Formula & System & Theory & Theoretical minimum direct band gap [eV] & experiment \\
\hline
lithium niobate-type MgO3Ti & uniaxially strained by -0.5% along [0001] & SCAN & 4.028 & unstrained MgO3Ti (R-3): band gap 3.7 eV (298 K) \\